Calculations on inward hopping of H atoms at the NiSi(010) surface with Ni/Si termination (in the b < a < c setting, the least strongly adsorbed atom of 10.4 H atoms/nm² (6 atoms/cell), the others still on the surface, from the most stable site in the top 2.15 Å to the most stable site 2.15 to 4.3 Å below the surface) with r2SCAN+rVV10 on rescaled rev-vdW-DF2 geometries (remark: not checked against measurements; not the effective barrier, as the route passes a lower minimum that would trap the atom) yield an energy of the saddle point relative to the starting site, without zero-point energy of 0.31 eV.
Calculations on the 60 Ga atoms in amorphous indium-gallium oxide (1:5 In:Ga) (non-defective cell, melt-quench realization 3) with r²SCAN (remark: not checked against measurements; a learned potential made the glass) yield an average initial-state chemical shift in Ga 1s binding energy for the 39 sites that are 4-fold coordinated by oxygen, referenced to the mean over all gallium sites of 0.01 eV and an average initial-state chemical shift in Ga 1s binding energy for the 20 sites that are 5-fold coordinated by oxygen, referenced to the mean over all gallium sites of -0.01 eV.
Calculations on a single tungsten adatom on the (100) surface of copper with quarter-monolayer carbon coverage with PBEsol (remark: the same calculation in r2SCAN+rVV10 missed its lab check on metal adatoms; a lower site may have been missed; the adatom is metastable, as it's lower once it enters or rearranges the surface; functionals disagree on its spin; the added element's arrangement is assumed) yield an adsorption energy referenced to the isolated gas-phase atom (negative if bound) of -5.617 eV.
Calculations on Al(N(CH3)2)(acac) adsorbed on Al-terminated Ni2Al3(10-11) (acac: acetylacetonate) with optB88-vdW//rev-vdW-DF2 (remark: the same calculation in rev-vdW-DF2 missed its lab check) yield a formation energy relative to Al(s), CH4(g), H2O(g), NH3(g) and H2(g) of 2.18 eV.